DFT results

r2SCAN shifted to the HSE06 gap run on Cs2NbO4H (space group Cmc21) finished: direct absorption onset at α = 1 μm⁻¹ = 6.04 eV, theoretical blueshift of the absorption onset from the bandgap = 0.69 eV, direct absorption onset at α = 10 μm⁻¹ = 6.42 eV, direct absorption coefficient at 589 nm = 0.00 per μm, theoretical maximum power conversion efficiency of a 0.5 μm thick solar cell from direct absorption = 0.0 %
r2SCAN meta-GGA run on Ca5Y3S8 (space group R-3m) finished: absorptive part of the interband relative permittivity at 3 eV = 0.42, absorptive part of the interband relative permittivity at 5 eV = 3.9